formula, symmetry, method, electron effective mass m* [mₑ]
Mg4ZnO4(OH)2, "P-3m1, no. 164", r²SCAN+rVV10, 0.41
Sr2YCoO6, "I4/mmm, no. 139", r²SCAN+U, 23.00
Ca2CrWO6, "P-1, no. 2", r²SCAN+U, 0.87
RbUBr6 (rubidium hexabromouranate(V)), "R-3, no. 148", r²SCAN+rVV10, 6.90
C5H8AgBrN2, C2/c, r²SCAN+rVV10, 2.00
TlCuHfSe3, "Cmcm, no. 63", r²SCAN, 0.63
Ba3SmInS6, "R-3c, no. 167", r²SCAN+rVV10, 0.63
FrGaO2, "Ima2, no. 46", r²SCAN, 0.28